Pb₂La₂O₇ (Fd3̄m, #227); r²SCAN; computed direct gap Eg^dir: 1.43 eV
MgInF₃ (Pm3̄m, #221); r²SCAN; computed direct gap Eg^dir: 3.45 eV
KCuCl₃ (C2/m, #12); HSE; computed direct gap Eg^dir: 2.61 eV; crystallographic density Dx: 2.35 g/cc [experiment: KCuCl3 (monoclinic, P21/c): density = 2.86 g/cm³]
Cs₃CdBr₅ (I4/mcm, #140); HSE; computed direct gap Eg^dir: 4.36 eV